DFT results

Calculations on H-decorated P_Si near the interface of SiO2 on Si(001), interface model 3 (3.4 Å into the Si from interface 1) with HSE06 (remark: one site in one model; this method missed its lab check) yield an isotropic P-31 hyperfine coupling of the atom with the most spin (charge state +1) of 462.8 MHz.